Computed values

Ca2ZnN2 (I4/mmm) was studied in hybrid DFT (HSE06) (remark: or more), where its electron mass in HSE06, in the heaviest direction equals 50 mₑ and its least vertical distance from the electrons' band to the next, near its edge, in HSE06 equals 3.00 eV.